First-principles data

Within r2SCAN molecular dynamics, the recoil ejection of Ru from the surface of initially bare Ru(0001), then modified (added O: 5.3 per nm²) (kick along the outward normal to the Ru atom, which has 9 Ru-Ru and 2 Ru-O bonds to the surface and lies 1.21 Å below the highest atom, 0.76 nm² cell at 0 K) (remark: this method missed its lab check on differences between elements' cohesive energies; it probably has to squeeze past another atom) is found to have a min. recoil energy required for ejection of 10.9 eV and a recoil-threshold to frozen-atom-removal energy ratio of 1.25.

The recoil ejection of OH from the surface of Si0.5Ge0.5(100)-2×1:H (one per dimer atom) + O (19.6 per nm²) (surface-normal impulse toward the vacuum on all of OH, linked to the slab by 1 O–Si bond, its O located 1.43 Å below the uppermost atom, 1.22 nm² cell at 0 K) was studied in r2SCAN molecular dynamics (remark: not checked against measurements; the threshold for a recoil of one of its atoms alone could be quite different), where its min. recoil energy required for ejection equals 7.06 eV and its recoil-threshold to frozen-atom-removal energy ratio equals 1.20.

The recoil ejection of Mg from the surface of MgO(100) after 5.7 per nm² O-to-2 Cl replacements on the bare surface (Mg knocked outward at 0° to the surface normal, starting 1.42 Å below the highest atom, 6 Mg-Cl bonds to the substrate, 1.41 nm² supercell at 0 K) was studied in r2SCAN molecular dynamics (remark: not checked against measurements; it probably has to squeeze past another atom), where its min. recoil energy required for ejection equals 11.2 eV and its recoil-threshold to frozen-atom-removal energy ratio equals 1.17.

The recoil ejection of Ga from the surface of clean (10-10) surface of GaN (25° off-normal (outward) kick at a random open azimuth on the Ga atom 0.26 Å under the highest atom, 3-fold Ga-N bonded to the surface, 0.99 nm² surface cell at 0 K) was studied in r2SCAN molecular dynamics (remark: not checked against measurements), where its min. recoil energy required for ejection equals 10.4 eV and its recoil-threshold to frozen-atom-removal energy ratio equals 1.16.